## Nb3Br8 (R-3m)
r2SCAN+rVV10 results
remark: in its own antiferromagnetic order
net moment: 0.0 μB/atom

## half-Heusler ZrCoSb (F-43m)
r2SCAN+rVV10 results
calculated band gap: 1.2 eV